First-principles data

Calculations on Li2NbO3 [P-1, no. 2] with r²SCAN yield a magnetization M of 0.00 μ_B/atom.
With r²SCAN+rVV10, we obtain for C12H14IN6O2S [P-1, no. 2] a magnetization M of 0.00 μ_B/atom.
With r²SCAN+rVV10, we obtain for Ba2MgIr [R3m, no. 160] a magnetization M of 0.00 μ_B/atom.
Calculations on Y2P [R-3m, no. 166] with r²SCAN+rVV10 yield a magnetization M of 0.00 μ_B/atom.
Calculations on RbFeMo2O8 [P-3m1, no. 164] with LDA yield a magnetization M of 0.08 μ_B/atom.
With r²SCAN, we obtain for Sr3Au [P4/mmm, no. 123] a magnetization M of 0.00 μ_B/atom.
With r²SCAN+rVV10, we obtain for Ba6Pd2Ge [Fmmm, no. 69] a magnetization M of 0.00 μ_B/atom.
With r²SCAN+rVV10, we obtain for C26H22Cl2IrN6 [P-1, no. 2] a magnetization M of 0.00 μ_B/atom.